Computed values

Within DFT (PBE), Zr2CrSi6 (C222) is found to have a volume per atom of 15.2 Å³/atom.

scheelite SrWO4 (-3% biaxial strain in the (001) plane) was studied in r2SCAN meta-GGA, where its harmonic mean of the directional hole effective masses equals 2.289 mₑ, its strain-induced change in total energy equals 14.37 meV per atom and its average of the two in-plane principal stresses (tension taken as positive) equals -5.225 GPa.

Within r²SCAN+SOC, Sr2NbTiO6 (P4/mmm) (+1% uniaxial strain along [001]) is found to have a near-Fermi-level density of states (DOS, window half-width ≈ 0.2 eV) of 0.207 states/eV per atom.

Within DFT (PBEsol), Ti2TaWN4 (P3m1, trigonal) (+1.5% biaxial strain in the (0001) plane) is found to have a near-Fermi-level density of states (DOS, window half-width ≈ 0.2 eV) of 0.415 states/eV per atom, a strain-induced change in total energy of 9.975 meV per atom and an average of the two in-plane principal stresses (tension taken as positive) of 10.64 GPa.

ordered Hf0.25Zr0.75O2 (Pmm2, orthorhombic) was studied in DFT (PBE), where its density equals 6.168 g/cm³, its nearest-neighbor distance averaged over all atoms equals 2.110 Å, its unit-cell parameter a equals 6.924 Å, its b lattice parameter equals 6.924 Å and its c lattice constant equals 6.515 Å.

Within r2SCAN meta-GGA, LuHfNO2 (Pmma, orthorhombic) is found to have an enthalpy of formation of -2.75 eV/atom.

Within DFT (PBEsol), ordered ScGa0.5Al0.5O3 (Cm, monoclinic) (+1.5% uniaxial strain along [100], other dimensions held) is found to have a calculated Eg of 2.78 eV.

Y2GaP3 (P-6m2, hexagonal) was studied in DFT (PBE) (remark: doubtful: it includes the strain energy of another functional's geometry), where its enthalpy of formation equals -0.85 eV/atom.